[PET-OMat-S (machine-learned potential)] Co3NiPt4Se16 in P1 (remark: doubtful: it includes the strain energy of another functional's geometry): energy of mixing ΔE_mix (reference states: CoPtSe4 and NiPtSe4, both in space group P1) = -2.156 meV atom⁻¹